First-principles data

| Crystal | Space group | Case | Theory | Remark | Result |
|---|---|---|---|---|---|
| Pd8Ag | I4/mmm, #139 | (100) slab, 8.3 Å thick layer | GGA-PBEsol | - | calculated energy band gap 0.00 eV |
| LaYPS | R3m, #160 | (11-20) slab, 10.1 Å thick layer | r2SCAN+D3(BJ)+SOC | doubtful: it includes the strain energy of another functional's geometry | specific surface energy 1.48 J m-2 |